Simulation summary

According to optB88-vdW, Ag1 In1 S2 (R-3m) (remark: doubtful: the gap is so narrow that the bands may be crossed or inverted) has a calculated energy gap of 0.14 eV. In experiments on Ag1 In1 S2 (chalcopyrite, I-42d), the band gap is 1.87 eV (300 K).
At the HSE06 level, Co1 Cu1 Pd2 Sn4 (P3m1) (same cell size and shape as CoAu2CuSn4) shows a calculated energy gap of 0.00 eV.
At the HSE12s level, As5 B6 Sb1 (Cm) (+2% (001) biaxial strain, out-of-plane dimension fixed) shows a calculated energy gap of 1.37 eV.
According to M06, beta-acetonitrile (C2H3N) (+1.5% [010] uniaxial strain) has a calculated energy gap of 8.97 eV.
At the vdW-DF3-opt2 level, Au1 La2 Ni4 Si3 (P-4m2) shows a calculated energy gap of 0.00 eV.
According to SCAN+rVV10, Co6 Ge2 Sc3 U1 (P3m1) (+1% biaxial strain parallel to (0001)) has a calculated energy gap of 0.00 eV.
At the HSE06 level, Cu2SiSe3 (P21/c) (remark: doubtful: the k-points may have missed a band edge, or a crossing of bands) shows a calculated energy gap of 1.99 eV.
At the HSEsol level, La2 Ni1 O6 Zr1 (R-3) (same cell size and shape as La2NiTiO6) shows a calculated energy gap of 4.66 eV.
According to r2SCAN+D3(BJ), Hf1 S2 Te4 Zr2 (Cm) (+2.4% biaxial strain parallel to (001)) has a calculated energy gap of 0.22 eV.
At the WC level, Cu2InBi2 (P21/m) (on the lattice of Au2InBi2) shows a calculated energy gap of 0.00 eV.
According to rVV10, C6H6O7 (P212121) has a calculated energy gap of 4.31 eV.
At the HSE06 level, In3GaBSb5 (R3m) shows a calculated energy gap of 0.00 eV.
According to r²SCAN, Nb2 Ta1 W5 (Fmmm) has a calculated energy gap of 0.00 eV.
At the HSEsol level, Cu2 Mg1 Te4 Ti1 (I-4) shows a calculated energy gap of 1.38 eV.
According to HSE06, Au1 Cs1 F6 (R-3) has a calculated energy gap of 4.77 eV.
At the LDA level, Mg2 N1 Y6 (Fm-3m) (-1.6% biaxial strain parallel to (001)) shows a calculated energy gap of 0.00 eV.
At the r²SCAN level, Cd1 O4 Sc2 (P-42m) shows a calculated energy gap of 3.14 eV.
According to GGA-PBEsol, Fe2 Nb1 Zr2 (Immm) has a calculated energy gap of 0.00 eV.
At the vdW-DF2 level, Bi2FeAlO6 (P4/mmm) shows a calculated energy gap of 0.00 eV.
According to HSE06+D3(BJ), C4H4TlI3N2 (P-1) (uniaxial strain ∥ [010]: +1.5%, transverse dimensions constant) has a calculated energy gap of 2.94 eV.
According to rVV10, C18H8N4O2 (C2/m) (-2% [100] uniaxial strain) has a calculated energy gap of 1.42 eV.
According to GLLB-SC, stannite Cu2ZnSiTe4 (I-42m) (+1.6% biaxial strain in the (001) plane) has a calculated energy gap of 0.86 eV. When unstrained Cu2ZnSiTe4 (stannite, I-42m) is measured, the band gap is 1.47 eV (300 K, direct).
At the LDA level, Bi3 Sb1 Te6 (R-3m) (under 6 GPa) (remark: doubtful: the gap is so narrow that the bands may be crossed or inverted) shows a calculated energy gap of 0.11 eV.
According to LDA, As1 Ga2 In2 Sb3 (R-3m) (uniaxial strain ∥ [0001]: -2.25%, transverse dimensions constant) has a calculated energy gap of 0.00 eV.